Simulation summary

| formula | space group | case | theory | result |
|---|---|---|---|---|
| hollandite Ir$_4$KO$_8$ | I4/m | - | DFT (PBEsol) | net magnetic moment 0.00 μB/atom |
| MgNb2O4 | Pmma | - | r2SCAN+rVV10 | formation energy -2.78 eV/atom |
| SiPF$_7$ | P2$_1$3 | (110) surface | r2SCAN+rVV10 | surface energy 0.12 J/m2 |
| TaNbRe | I4mm | - | phonons alone in PBEsol, at 300 K, with spin-orbit coupling | phonon-limited resistivity at 300 K, with spin-orbit coupling 4.63 μΩ cm; mean free path of electrons at 300 K, with spin-orbit coupling 24.8 nm |